Simulation summary

When BiSbSe2Te (Cm) is calculated with LDA, the highest Γ-point phonon frequency of the simulation cell is 178.7 1/cm.